A surface O atom (bonded to H and Si, and to Hf of the adsorbate; level with the adsorbate-free surface's top heavy atom) beside the adsorbed product of the step O-Hf(NEtMe)3* + H2Se → O-Hf(NEtMe)2(SeH)* + HNEtMe (earlier: Hf(NEtMe)4 binds at O-H and loses NEtMe as HNEtMe) on (101) face of alpha-cristobalite SiO2 carrying 4.9 hydroxyls per square nanometre as single silanols (θ = 0.61 nm⁻²) was studied in r2SCAN+rVV10 (remark: the product may have lower forms), where its bond length O-H equals 0.97 Å, its bond length O-Si equals 1.66 Å and its bond length O-Hf (to the adsorbate) equals 2.48 Å.

Within scalar-relativistic PBE0, an isolated pair of neutral Au and Hg atoms (lowest electronic state found, head-on collision, by centre-of-mass energy) (remark: not checked against measurements) is found to have a distance of closest approach (at 1 eV) of 2.186 Å, a distance of closest approach (at 3 eV) of 2.044 Å, a distance of closest approach (at 10 eV) of 1.829 Å, a distance of closest approach (at 30 eV) of 1.594 Å, a distance of closest approach (at 100 eV) of 1.311 Å and a distance of closest approach (at 300 eV) of 1.053 Å.

Within r2SCAN molecular dynamics, a struck N lattice atom in AlN (P63mc) (wurtzite, PKA bonded to 4 Al, 192-atom supercell at 0 K, recoil direction [-0.37 1 -0.63 0.32], 20° from the direction to a bonded neighbor, impact parameter 0.7 Å with the Al atom 1.8 Å ahead, single trajectory at a PKA energy of 39.1 eV) is found to have a number of vacant Al sites left of 0.00, a number of vacant N sites left of 1, a number of atoms left out of place (interstitial, shifted or on another element's site) of 2, a number of atoms that took a like atom's site of 1 and a final distance of the struck atom from its site of 3.0 Å.

complex formation in water according to [Cd(H2O)7]²⁺ + C6H5O7³⁻ = [Cd(C6H5O7)(H2O)5]⁻ + 2 H2O (ligand, in any protonation state: citrate) was studied in PBE0-D3(BJ)/SMD//B3LYP-D4 with 12 explicit outer waters (remark: the same calculation in ωB97M-V/SMD missed its lab check; the method's mean absolute error on like measurements is 2.2 log units), where its log10 of the binding constant at 25 °C equals 10.9.

An O atom (bonded to 1 In, 1 Ga and 2 Zn; 2.70 Å from the defect) at an O vacancy holding one H (charge -1; as H on metal; the missing O was bonded to 2 In, 1 Ga and 1 Zn; nearest metals Zn at 1.6 Å, In at 2.0 Å, In at 2.7 Å, Ga at 3.3 Å and Zn at 3.4 Å) in a-InGaZnO4 (low density, 5.53 g/cc) was studied in LAK on r2SCAN geometries (remark: such values missed their lab check; a learned potential made the glass; metals trap two of the electrons, and in HSE06 such forms are almost never as stable as charge +1; includes a lasting rearrangement of the glass), where its quadrupole coupling C_Q of ¹⁷O equals -3.70 MHz.

Within HSE06-D3//r2SCAN+rVV10, InMe3 adsorbed on bare Si(100), with buckled dimers (p(2×2)) (intact molecule, surface coverage 0.85 nm^-2) (remark: the same calculation in r2SCAN+rVV10 missed its lab check; at best metastable, as a reacted form is lower in r2SCAN+rVV10) is found to have an adsorption energy (negative if bound) of -0.75 eV.

The reaction N-H* + Hf(NO3)4 → N-Hf(NO3)3* + HNO3 on β-Si3N4(0001) with 6.0 OH and 6.0 NH per nm² (1.50 nm² cell, gas at 10 Pa) was studied in transition-state theory on rev-vdW-DF2//r2SCAN+rVV10 (remark: this method missed its lab check on sticking probabilities; includes a surface proton's move; other bonds change too; the slab has a lower form; with estimated vibrations), where its log10 of the rate constant of the reaction from the adsorbed state in s⁻¹ (250 °C) equals -7.6.

Within self-consistent HSE06 on r2SCAN+rVV10 geometries, a shorted capacitor of polar (Pca21) ZrO2 (001) between Pt(111) electrodes (8 cation planes thick, fcc Pt strained to fit the film, abrupt single-domain model, polarization counted from cubic fluorite) (remark: not checked against measurements; the electrode is strained by up to 5.3%; an electrode reconstructed; a hybrid is unreliable in the metal) is found to have an out-of-plane electric field in the film (negative if it opposes the polarization) of 0.4 MV/cm.

thermal ALD of Mo on Mo(110) from MoOCl4, then H2 (doses: 10 Pa for 2 s then 100 Pa for 10 s, with 5 s purges) was studied in a mean-field microkinetic model on rev-vdW-DF2 (worse than guessing on published processes) (remark: this model missed its lab check; saturation is unsure, as dense layers rebuild the surface; no growth of Mo, with solid MoO2 favoured; that may be false, as this functional puts deposition too far uphill), where its net Mo growth per cycle (200 °C) equals 0.00 atoms/nm², its net Mo growth per cycle (300 °C) equals 0.00 atoms/nm² and its net Mo growth per cycle (400 °C) equals 0.00 atoms/nm².

an isolated In⁰–Pt⁰ atom pair (ΔE = E_pair − ΣE_atom, lowest electronic state identified) was studied in scalar-relativistic CCSD(T) (remark: not checked against measurements; lacks spin-orbit coupling, which matters here), where its interaction energy (1.1 Å apart) equals 197.1 eV, its interaction energy (1.2 Å apart) equals 127.6 eV, its interaction energy (1.3 Å apart) equals 82.68 eV, its interaction energy (1.4 Å apart) equals 52.63 eV, its interaction energy (1.5 Å apart) equals 32.64 eV and its interaction energy (1.6 Å apart) equals 19.54 eV.

further N atom added to Ru(0001) with an existing N coverage of 5.9 atoms nm⁻² (slab area 1.02 × 10⁻¹⁴ cm² per cell) was studied in rev-vdW-DF2, where its net Bader charge on the adsorbate equals -0.78 e, its work function change on adsorption equals 0.12 eV and its highest harmonic wavenumber of the adsorbate equals 602 cm-1.

a freestanding HfO2 membrane with (011) faces and 8 cation layers, derived from the monoclinic P21/c polymorph (surface excess of 3 O per 37 Å² on each side, as peroxo species) was studied in r2SCAN+rVV10 (remark: not checked against measurements), where its mean cation Bader charge in cation layer 1 (counted from the face with the higher vacuum level) equals 2.59 e, its mean cation Bader charge in cation layer 2 (counted from the face with the higher vacuum level) equals 2.64 e, its mean cation Bader charge in cation layer 3 (counted from the face with the higher vacuum level) equals 2.66 e, its mean cation Bader charge in cation layer 4 (counted from the face with the higher vacuum level) equals 2.65 e, its mean cation Bader charge in cation layer 5 (counted from the face with the higher vacuum level) equals 2.65 e and its mean cation Bader charge in cation layer 6 (counted from the face with the higher vacuum level) equals 2.66 e.